DFT results

formula, system, method, remark, total in-plane IR intensity per cell (both components added) [km/mol]
amorphous Si₃N₄ slab bearing 4.3 NH₂ and 4.3 NH per square nanometer of surface, "band of the N-H stretch of weakly hydrogen-bonded NH bonded to two Si (one mode per cell) at the reacting site after the step N-H* + Hf(NMe2)4 → N-Hf(NMe2)3* + HNMe2, 1.2 nm² supercell", GGA-PBEsol, "not checked against measurements; one small patch, and a learned potential made the glass; the product may have lower forms; rough, from few k-points", 13